Task: estimate the CHGNet 0.3.0 (machine-learned potential) result for Ce₂O₆ScY (P3m1) (under an applied pressure of 2 GPa).
Answer: volume 14 Å3/atom

Task: estimate the SevenNet-0 (machine-learned potential) result for La2ScTiO6 (P4/mmm) (at 4.5 GPa).
Answer: volume 13 Å3/atom